Simulation summary

fourfold vacancy beside Sn in HfO2 at Δμ(O) = −1 eV; r²SCAN (Freysoldt); thermodynamic trap depth for the first electron: 2.25 eV; optical depth of the first trapped electron: 3.83 eV; U value of the defect: -0.518 eV